Computed values

Q: What does r2SCAN give for the C-Ti pair (C<sub>Si</sub>–Ti<sub>Si</sub>) in β-N<sub>4</sub>Si<sub>3</sub> (lowest-energy configuration for each charge state) (remark: the supercell may bias an open shell's anisotropy; not checked against measurements)?
A: The lowest principal value of the elastic dipole (positive if it expands the crystal) (charge +1, Fermi level at the valence band top) is -4.5 eV, the middle principal value of the elastic dipole (positive if it expands the crystal) (charge +1, Fermi level at the valence band top) is -2.8 eV and the highest principal value of the elastic dipole (positive if it expands the crystal) (charge +1, Fermi level at the valence band top) is 16.7 eV.